DFT results

single C atom inserted into amorphous MoN, average over simulation cells, zero-point energy not included | PBEsol on rescaled r²SCAN geometries (remark: not checked against measurements; a most stable site has a host atom moved to another place, and a lower one may have been missed; a learned potential made the glass) | solution energy at the most stable site per atom, relative to diamond: 0.11 eV
an extra C atom in amorphous Ta36Si14N50, in one cell, at the most stable site, with nearby atoms Ta 2.03, Ta 2.21, Ta 2.25, Ta 2.39, Ta 2.58 Å away, without zero-point energy | r²SCAN (remark: not checked against measurements; a most stable site has a host atom moved to another place, and a lower one may have been missed; a learned potential made the glass) | solution energy at the most stable site per atom, relative to diamond: -0.38 eV
single O atom inserted into amorphous Cu50Ta50, average over simulation cells, zero-point energy not included | r²SCAN (remark: not checked against measurements; the glass itself settled at a site, which makes this unsure; a most stable site has a host atom moved to another place, and a lower one may have been missed; a learned potential made the glass) | solution energy E_sol at the lowest-energy site (per atom, referenced to triplet O2 gas): -4.18 eV
single H atom inserted into amorphous Ti42C17N41, in one cell, at the most stable site, with nearby atoms N 1.02, C 2.06, N 2.11 Å away, without zero-point energy | RPBE on rescaled r²SCAN geometries (remark: not checked against measurements; a learned potential made the glass) | ΔE_sol per atom from H2(g) at the lowest-energy site: -0.23 eV